DFT results

La$_2$In (space group Pnma), (001) slab, 9.8 Å slab by HSE06 -> E$_{vac}$ − E$_F$ 3.3 eV
Pb$_2$SnMgTeS$_3$ (space group P-1) by PET-OMAD-S (machine-learned potential) -> θ$_D$^el 218.5 K
Pt$_3$Cu$_4$ (space group R3m), (11-20) slab, 6.7 Å slab by vdW-DF -> density of states within about 0.2 eV of the Fermi energy 0.749 states/eV per atom
Ba$_3$Zn$_4$Si$_4$ (space group C2/m), Cd$_\text{Zn}$ (4-fold site), substituted fraction x = 1/12 by r2SCAN+D3(BJ)-ATM -> density of states within about 0.4 eV of the Fermi energy 0.291 states/eV per atom